Computed values

InAlSeS2 [Cmc21]
functional: a photovoltaic cell's simulation (drift-diffusion, with HSE06's gap and AMSET on r²SCAN's bands)
cell efficiency under the lamp: 1.29 %
fill factor under the lamp: 76 %
short-circuit current per watt under the lamp: 12 mA/W
open-circuit voltage under the lamp: 1.46 V

Cs2HgSe2 [Pbam]
functional: a photovoltaic cell's simulation (drift-diffusion, with HSE06's gap and AMSET on r²SCAN's bands)
cell efficiency under the lamp: 0.103 %
fill factor under the lamp: 50 %
short-circuit current per watt under the lamp: 1 mA/W
open-circuit voltage under the lamp: 1.43 V

tetragonal BeAg₂SiTe₄ [#82], light: lamp, lifetime: 1, gap: G0W0, bands: semilocal
functional: a photovoltaic cell's simulation (drift-diffusion, with G0W0's gap and AMSET on r²SCAN's bands)
cell efficiency under the lamp: 19.74 %
open-circuit voltage under the lamp: 0.76 V
short-circuit current per watt under the lamp: 344 mA/W
fill factor under the lamp: 75 %

orthorhombic AlGaSeS₂ [#36]
functional: a photovoltaic cell's simulation (drift-diffusion, with HSE06's gap and AMSET on r²SCAN's bands)
cell efficiency under the lamp: 0 %

triclinic SnCdAg₂Te₃S [#1], light: lamp, lifetime: 1, gap: HSE06, bands: semilocal
functional: a photovoltaic cell's simulation (drift-diffusion, with HSE06's gap and AMSET on r²SCAN's bands)
cell efficiency under the lamp: 0.6 %
open-circuit voltage under the lamp: 0.04 V
short-circuit current per watt under the lamp: 471 mA/W
fill factor under the lamp: 30 %

tetragonal GaInCu₂S₄ [#82], light: lamp, lifetime: 1, gap: HSE06, bands: semilocal
functional: a photovoltaic cell's simulation (drift-diffusion, with HSE06's gap and AMSET on r²SCAN's bands)
cell efficiency under the lamp: 29.1 %
open-circuit voltage under the lamp: 0.82 V
short-circuit current per watt under the lamp: 452 mA/W
fill factor under the lamp: 78 %

tetragonal Al₂SiTe [#122]
functional: a photovoltaic cell's simulation (drift-diffusion, with HSE06's gap and AMSET on r²SCAN's bands)
cell efficiency under the lamp: 3.7 %
fill factor under the lamp: 61 %
short-circuit current per watt under the lamp: 154 mA/W
open-circuit voltage under the lamp: 0.39 V

cubic IrAsTe [#198]
functional: a photovoltaic cell's simulation (drift-diffusion, with HSE06's gap and AMSET on r²SCAN's bands)
cell efficiency under the lamp: 8.7 %
fill factor under the lamp: 69 %
short-circuit current per watt under the lamp: 274 mA/W
open-circuit voltage under the lamp: 0.46 V

tetragonal Zn₂CdMgTe₄ [#82], light: lamp, lifetime: 1, gap: HSE06, bands: semilocal
functional: a photovoltaic cell's simulation (drift-diffusion, with HSE06's gap and AMSET on r²SCAN's bands)
cell efficiency under the lamp: 19.8 %
open-circuit voltage under the lamp: 1.06 V
short-circuit current per watt under the lamp: 230 mA/W
fill factor under the lamp: 81 %

orthorhombic NiBaO₂ [#63]
functional: a photovoltaic cell's simulation (drift-diffusion, with HSE06's gap and AMSET on r²SCAN+U's bands)
cell efficiency under the lamp: 0.741 %
fill factor under the lamp: 77 %
short-circuit current per watt under the lamp: 7 mA/W
open-circuit voltage under the lamp: 1.47 V

cubic PtGeTe [#198]
functional: a photovoltaic cell's simulation (drift-diffusion, with HSE06's gap and AMSET on r²SCAN's bands)
cell efficiency under the lamp: 0 %